First-principles data

- zinc-blende gallium(III) arsenide, B_{Ga}–Te_{As} center, charge +1, atom: B with 3 As at 2.15 Å and 1 Te at 2.39 Å, part of the defect: r2SCAN ΔSCF (remark: such values missed their lab check, which had only other elements; one k-point can split like atoms by about 0.3 eV) B 1s BE shift due to initial-state effects, relative to the B-on-Ga defect at q = 0 0.46 eV